First-principles data

We ran PBEsol on rescaled r²SCAN geometries on an unsupported (10-10) film with a thickness of 3.09 nm, made of Os (P6_3/mmc, no. 194) (26 atomic layers thick, outermost Os layer on each side 0.79 Å from the subsurface layer before relaxation) (remark: not checked against measurements) and found that its excess energy over the bulk crystal (0 K) is 0.217 eV/atom and its excess energy per nominal surface area (0 K) is 3.85 J/m². We ran r²SCAN+rVV10 on tetrakis(dimethylamido)zirconium adsorbed on OH-terminated amorphous SiO2 (4.1 OH nm⁻²) (A = 1.45 nm² per cell) (remark: not checked against measurements; one patch of a glass that a learned potential made; the slab has a lower form) and found that its molecular adsorption energy (negative if bound) is -1.39 eV. We ran transition-state theory on PBEsol with r²SCAN+rVV10's prefactor on a single Ru adatom on Cu(100) with Ir in a quarter of its top layer (remark: not checked against measurements; the adatom is metastable, as it's lower once it enters or rearranges the surface; the added element's arrangement is assumed; the prefactor is assumed, and may be tenfold off) and found that its rate per path of exchange with a surface atom (25 °C) is 13000 s⁻¹, its rate per path of exchange with a surface atom (100 °C) is 640000 s⁻¹, its rate per path of exchange with a surface atom (250 °C) is 5.7e+07 s⁻¹ and its rate per path of exchange with a surface atom (400 °C) is 6.9e+08 s⁻¹. When HCOOH* → HCOO* + H* on EtCp-precovered Ru(0001) (1.3 EtCp/nm²) (in-plane cell area 1.59 nm²) is calculated with rev-vdW-DF2, the O-H distance in the transition state (breaking bond) is 1.33 Å, the magnitude of the transition state's imaginary frequency (rigid slab) is 1038 cm-1, the net Bader charge on the adsorbate in the transition state is -0.41 e and the zero-point correction to the forward barrier is -0.17 eV. We ran optB88-vdW//rev-vdW-DF2 on the dissociation of adsorbed Si2H6 into adsorbed SiH3SiH2 and adsorbed H on the Ru/Si-terminated (110) surface of CsCl-type RuSi (remark: not checked against measurements; an adsorbate has partly split; a bond is so stretched that an adsorbate may be little more than its pieces) and found that its reaction energy (each species adsorbed separately) is 0.10 eV. When Sr-substituted polar orthorhombic ZrO2 with Sr on 3.12% of cation sites and 1.56% of the O sites vacant to compensate it ((111) film, equibiaxial strain +1%, one SQS realization, cell contents Zr31SrO63) is calculated with r²SCAN+rVV10 (remark: not checked against measurements), the lattice constant a is 5.304 Å, the lattice constant b is 5.086 Å and the lattice constant c is 5.122 Å. When oxygen incorporated on the carbon sublattice in 4H-CSi (C(h) site, total magnetization 0 μ_B (q = +2) and 1 μ_B (q = +1)) is calculated with DD-r²SCAN (remark: other motions may carry the capture; the carrier moves to other atoms on the way, and a lower barrier may exist; such barriers missed their lab check, and real ones can be far lower), the Marcus capture barrier (electron capture at charge +2) is 0.15 eV. When the OH overlayer on ZrSi2(021) (Si termination, c < a < b) (in-plane cell area 0.92 nm²) is calculated with r²SCAN+rVV10//rev-vdW-DF2 (remark: not checked against measurements), the mean formation energy per adsorbate (1.1 per nm², against H2O(g) and H2(g)) is -1.59 eV and the mean formation energy per adsorbate (4.4 per nm², against H2O(g) and H2(g)) is -1.36 eV.